First-principles data

formula, space group, case, method, result
Ti8In2C3N3, P-3m1, "Al substituting for In, 25% Al", r²SCAN, lattice parameter along the a axis 3.063 Å; c-axis length 23.76 Å; average distance from the impurity site to the 12 nearest atoms 2.964 Å; change in average atomic volume -1.095 %
ZrTi₂Pd₃GeSi₂, Cm, -, HSE06, computed energy gap 1.02 eV
CaTiO₃, R3̄, "(101̄1) face, d_slab = 4.4 Å", r2SCAN+rVV10, IP 5.17 eV
Pt5Al, P4/mmm, "neutral Al vacancy, 54-atom cell, Al-rich", PET-OMAD-S (machine-learned potential), ΔEf 2.59 eV
Pt₅Au₄, I4/mmm, "(1 0 0) face, d_slab = 8.5 Å", EAM (force field), surface energy σ 1.17 J/m²
SrZn₂Al₅, Immm, "(0 1 0) face, d_slab = 7.3 Å", PBEsol, E_vac − EF 3.91 eV
BaTlAs, P3m1, -, LDA, me* 0.27 m₀
TiW₃N₄, Imm2, -, PBEsol+DMFT, largest persistent d-electron local moment in the paramagnet 0.045 μ_B; largest equal-time local magnetic moment of any d shell 1.448 μ_B